DFT results

* thermal Ir ALD on Ir(111) using Ir(EtCp)(CO)2 followed by CH$_3$OH, doses: 10 Pa for 2 s then 100 Pa for 10 s, with 5 s purges: a mean-field microkinetic model on rev-vdW-DF2 (worse than guessing on published processes) (remark: this model missed its lab check; the precursor already loosens a ligand as it lands; the model has no sink for the precursor's carbon, so any that stays limits growth; by-products leave only because the model's crowding weakens their binding; self-limited growth, with solid C favoured) net GPC (Ir, 200 °C) 0.15 atoms/nm²